According to HSE, tetragonal Pb1 Ta3 in #123 (remark: without LO-TO splitting) has a highest Γ-point phonon frequency of 190 cm⁻¹.

At the HSE level, tetragonal Ba1 Ga2 Mg4 Si1 in #123 (remark: without LO-TO splitting) shows a highest Γ-point phonon frequency of 284 cm⁻¹.

According to PET-OMat-S (machine-learned potential), tetragonal In1 Rh2 Zn1 in #123 (ε_biax = -2% in the (110) plane) (remark: without LO-TO splitting) has a highest Γ-point phonon frequency of 223 cm⁻¹.

At the SevenNet-0 (machine-learned potential) level, hexagonal Al2 Ga1 Ge1 La2 in #187 (ε_biax = +1% in the (0001) plane) (remark: without LO-TO splitting) shows a highest Γ-point phonon frequency of 284 cm⁻¹.